β-gallia, pair made of calcium on the gallium site and chlorine on the oxygen site, charge +1, spin 1/2, on the O site with 3 Ga at a mean 1.91 Å and the Ga site with 6 O at a mean 2.00 Å, about C1 symmetry, nucleus: O with 3 Ga at 1.86 to 1.96 Å, 2.71 Å from the atom with the most spin | PBEsol on HSE06 geometries | isotropic ¹⁷O HFCC: -5.98 MHz | anisotropic ¹⁷O hyperfine coupling constant b (A∥ = a + 2b): -12.9 MHz | ¹⁷O CQ: 5.89 MHz | Voronoi atomic spin population ρ: 0.081 electrons
α-Al2O3 [R-3c], C on Al's site next to F on O's site, charge +1, spin 1/2, about C1 symmetry, nucleus: O with 1 C at 1.40 Å and 3 Al at 1.98 to 2.19 Å, 1.4 Å from the atom with the most spin | PBEsol on HSE06 geometries | isotropic ¹⁷O HFCC: -12.8 MHz | anisotropic ¹⁷O hyperfine coupling constant b (A∥ = a + 2b): -12.9 MHz | ¹⁷O CQ: -8.44 MHz | Voronoi atomic spin population ρ: 0.071 electrons